First-principles data

With LAK on r2SCAN geometries, we obtain for an In atom (bonded to 5 O; 3.54 Å from the defect) at interstitial H (charge -1; as H on metal; nearest metals Ga at 1.5 Å, In at 3.0 Å, Ga at 3.2 Å, Ga at 3.4 Å and Ga at 3.5 Å) in underdense amorphous InGaZnO4 of density 4.75 g/cm³ (remark: such values missed their lab check, which had only other elements; a learned potential made the glass; usually not the lowest form at this charge) a quadrupole coupling C_Q of ¹¹⁵In of 116 MHz.
Calculations on the AbA CbC configuration of the heterobilayer formed by H-MoSTe (bottom-up atomic sequence S/Mo/Te) over MoSe2 (sites lettered from the bottom, anions in capitals, strained to a common lattice) with HSE06-D3(BJ) on r2SCAN+rVV10 geometries (remark: not checked against measurements; sensitive to the layer spacing, which this method didn't relax) yield an energy relative to AbA BaB stacking of 5.03 meV per unit cell.
Calculations on the reaction Si-H + H2O → Si-OH + H2 of one molecule with one Si-H bond in amorphous silicon nitride with 20 at.% incorporated H (SiN:H, simulated as Si44N62H26) (at one 1.47 Å bond picked as typical, with the attacked Si bonded to 1 H and 3 N, and the leaving H to 1 Si) with r2SCAN on r2SCAN+rVV10 geometries (remark: the same calculation in r2SCAN+rVV10 missed its lab check on reaction energies; the glass is a bond-switching model) yield a reaction energy (from the free gas and the empty glass, with the by-product removed to the gas, negative if favourable) of -1.03 eV.
With PBEsol, we obtain for wurtzite GaN with 8.33% Gd on the cation sublattice ((0001) film at +1% biaxial strain, one quasi-random Ga44Gd4N48 cell) (remark: not checked against measurements) a static permittivity perpendicular to c (at fixed strain) of 11.11 and a static permittivity along c (at fixed strain) of 12.58.
With r2SCAN, we obtain for a Zn atom (bonded to 4 O; 2.72 Å from the defect) at an O vacancy holding one H (charge -1; as H on metal; the missing O was bonded to 1 In and 2 Zn; nearest metals Zn at 1.6 Å, Zn at 1.9 Å, In at 2.0 Å, Zn at 3.0 Å and Zn at 3.1 Å) in amorphous phase of In-Ga-Zn-O with 1:1:2 cation stoichiometry (remark: such values missed their lab check; a learned potential made the glass; it may ionize in a larger cell; metals trap two of the electrons, and in HSE06 such forms are almost never as stable as charge +1) a quadrupole coupling C_Q of ⁶⁷Zn of -35.2 MHz and a field-gradient asymmetry η of 0.87.
Calculations on RuCp2 adsorbed on Al-terminated RuAl(100) precovered with 5.0 C2H5 per nm² (1.61 nm² cell) with optB88-vdW//rev-vdW-DF2 (remark: the same calculation in rev-vdW-DF2 missed its lab check on clean surfaces) yield an adsorption energy (negative if bound) of -0.65 eV and a change in adsorption energy from the clean surface (positive if weaker) of 0.00 eV.
Calculations on the unimolecular gas-phase decomposition of Si(OH)4 to Si(OH)3 + OH with B2GP-PLYP-D3(BJ)//ωB97X-D3(BJ) (remark: not checked against measurements) yield a bond dissociation energy at 0 K of 5.82 eV.
Calculations on the aqueous cleavage of the Si-O bond of SiH2(OH)-OSiH3 (a cluster model of hydrogen silsesquioxane) by acid hydrolysis with H3O⁺ (3 further explicit waters, etchant at 1 mol/L, associative path) with PBE0-D3(BJ)/SMD//B3LYP-D4 (remark: this method missed its lab check; probably too high, as the hydronium must stay beside the bond) yield a Gibbs energy of the reactant complex relative to the separated reactants (25 °C) of 27.5 kJ/mol, a Gibbs energy of the intermediate relative to the separated reactants (adduct, 25 °C) of 77.5 kJ/mol and a Gibbs energy of the product complex relative to the separated reactants (25 °C) of 47.4 kJ/mol.
Calculations on sulfur at a Σ5 (001) twist grain boundary in face-centered cubic rhodium (1.38 solute atoms per nm²) with RPBE (remark: the same calculation in r2SCAN missed its lab check) yield a segregation energy from its most stable site in bulk Rh (negative if bound) (most stable site) of -1.22 eV.
Calculations on a Ga-vacancy complex in diamond cubic elemental silicon (space group Fd-3m, no. 227) (charge -1, spin 1, about C3v symmetry, nucleus: Si with 4 Si at 2.35 to 2.37 Å, 2.37 Å from the atom with the most spin, mean of 6 alike) with r2SCAN on HSE06 geometries (remark: the isotropic part lacks core polarization) yield an isotropic ²⁹Si hyperfine coupling a of -9.38 MHz and an axial ²⁹Si hyperfine coupling b (A∥ = a + 2b) of -2.11 MHz.
With ωB97M-V//ωB97X-D3(BJ), we obtain for the gas-phase dissociation Fe(C2Me2)(CO)3 → Fe(CO)3 + MeC≡CMe (C2Me2: 2-butyne) (remark: not checked against measurements; the double hybrid and the other functionals disagree) a bond dissociation energy at 0 K of 1.63 eV.
Calculations on F interstitial in amorphous In-Ga-Zn-O (In:Ga:Zn = 2:3:1) (at a site where it rests at charge -1 as a fluoride ion, with F bonded to Ga at 1.99 Å, In at 2.10 Å, Fermi level at the conduction band minimum, against ½F2) with r2SCAN (remark: a learned potential made the glass; not checked against measurements; one site in one model) yield a formation energy (charge -1) of -2.97 eV.
Calculations on the reaction Al(C2H5)2* + CuI* → Al(C2H5)2I* + Cu* on Al-terminated θ-CuAl2(001) with rev-vdW-DF2 (remark: this method puts whole depositions too far uphill; the surface itself rearranges) yield a reaction energy (each species adsorbed separately) of 0.03 eV.
With PBE0-D3(BJ), we obtain for gaseous TeMe(NHtBu) a Te-C distance (centre to ligand) of 2.131 Å, a Te-N distance (centre to ligand) of 2.027 Å, an intrinsic atomic orbital charge on the central Te of 0.43 e and a Bader charge on the central Te of 0.64 e.
With RPBE//r2SCAN+rVV10, we obtain for the etch step O3(g) → O (on 2 Ru) + O2 (on 2 Ru) (O3 breaking its O-O bond) on adsorbate-free Ru(10-10) (0.92 nm² cell) (remark: not checked against measurements; its electronic state is in doubt; r2SCAN+rVV10's magnetism here may be an artefact) a reaction energy (from the separated reactants to the product) of -5.95 eV.
With r2SCAN, we obtain for the Mo adatom on Al/Mo-terminated A15 Mo3Al(100) (ideal cut, lowest-energy termination) (remark: this method missed its lab check on pure metals' adatoms; a lower path may exist; may include the magnetism of the slab's underside; uses lower magnetic states in which it wasn't relaxed; this ideal face wouldn't be stable in equilibrium) a migration barrier (along the faster of two perpendicular surface axes) of 2.18 eV, an activation energy of diffusion, formation plus migration (along the faster of two perpendicular surface axes, stoichiometric crystal at 300 °C) of 2.83 eV, a migration barrier (along the slower of two perpendicular surface axes) of 2.18 eV and an activation energy of diffusion, formation plus migration (along the slower of two perpendicular surface axes, stoichiometric crystal at 300 °C) of 2.83 eV.
Calculations on CH adsorbed on Mo(321) with rev-vdW-DF2 (remark: this method missed its lab check) yield a formation energy (against CH4(g) and H2(g)) of 0.41 eV.
With DD-PBE0 on HSE06 geometries, we obtain for C on O's site next to F on O's site in monoclinic HfO2 (space group P21/c) (charge 0, spin 1/2, on the O site with 4 Hf at a mean 2.20 Å and the O site with 3 Hf at a mean 2.08 Å, about C1 symmetry) (remark: this charge is never the stable one) a net spin on all the C atoms of 0.68 electrons, a net spin on all the F atoms of 0.00 electrons, a net spin on all the Hf atoms of 0.14 electrons and a net spin on all the O atoms of 0.18 electrons.
Calculations on a vacancy of Si in Si2N2O (space group Cmc21) (charge -1, spin 1/2, about C1 symmetry, nucleus: Si with 1 O at 1.63 Å and 3 N at 1.72 to 1.73 Å, 3.7 Å from the atom with the most spin) with PBEsol on HSE06 geometries (remark: this charge is never the stable one) yield a net spin on the atom (in its Voronoi cell) of 0.001 electrons.
With B2GP-PLYP-D3(BJ)//ωB97X-D3(BJ), we obtain for the gas-phase dissociative ionization e⁻ + TaMe → Ta + CH3⁺ + 2 e⁻ (remark: not checked against measurements; an atom's spin-orbit lowering may be too small) a thermochemical threshold energy at 0 K of 12.25 eV.
With RPBE on rescaled r2SCAN geometries, we obtain for a substrate-free layer, 0.56 nm thick, parallel to the (111) plane of AlPt (space group P2_13, no. 198) (8 atomic layers, unlike faces with the top one Pt-terminated and cut 0.87 Å above the next Al layer, 300 K, current along [10-1]) (remark: not checked against measurements) a ballistic conductance per width of 3.35 G₀/nm, a ballistic conductance per cross-sectional area of 0.455 ×10¹⁵ S/m², a ratio to the bulk's ballistic conductance per area of 2.01 and a ratio to the bulk's conductivity (at the same constant relaxation time) of 1.56.
Calculations on the aqueous half-reaction [SnCl4(OH)2]²⁻ + 2 H⁺ + 2 e⁻ ⇌ [SnCl4]²⁻ + 2 H2O with LC-ωPBE-D3(BJ)/SMD//B3LYP-D4 with no outer waters (remark: the same calculation in ωB97M-V/SMD missed its lab check; the method's mean absolute error on like measurements is 0.44 V) yield a standard reduction potential vs SHE of 0.17 V.
Calculations on cyclo[CCHCHCHCH] adsorbed on Al/Sc-terminated Al3Sc(111) precovered with 10.3 N per nm² (1.16 nm² cell) with rev-vdW-DF2 (remark: the surface itself rearranges; may include a further rebuilding of the surface) yield a shortest bond from adsorbate C to surface Al of 1.98 Å, a shortest bond from adsorbate C to surface Sc of 2.47 Å, a longest C-C bond length within the adsorbate of 1.45 Å and a longest C-H bond length within the adsorbate of 1.10 Å.
Calculations on substitutional Mn on the Al sublattice at an anti-phase boundary on (110) in rhodium aluminide (RhAl) (space group Pm-3m, no. 221) (with a shift of 1/2[1-11], after sliding sideways from the ideal structure) with r2SCAN (remark: not checked against measurements) yield a segregation energy (on the site nearest the fault plane, negative if bound) of 0.263 eV and a segregation energy (on the lowest site near the fault, negative if bound) of 0.174 eV.